According to PBEsol, diffusion of the Si vacancy along the coincidence interface of tetragonal MoSi2(110) with Ti(0001) (matched at 4:9 surface cells, rotated by 0.1°, Ti strained by 2.8% and 2.5%) (remark: the same calculation in r2SCAN missed its lab check; an idealized interface) has a migration barrier in the easiest direction minus the bulk's, plus the segregation energy of 0.16 eV. According to RPBE, migration of the aluminum self-interstitial along the Σ3 (112) symmetric grain boundary ([1-10] tilt axis) in CsCl-type IrAl (remark: not checked against measurements; a path might leave an antisite behind; may depend on the cell's width) has a migration barrier in the easiest direction minus the bulk's, plus the segregation energy of -2.17 eV. At the RPBE level, diffusion of the Si self-interstitial along the (114)[1-10] symmetric tilt grain boundary in C11b WSi2 (remark: not checked against measurements; may depend on the cell's width) shows a migration barrier in the easiest direction minus the bulk's, plus the segregation energy of -3.65 eV.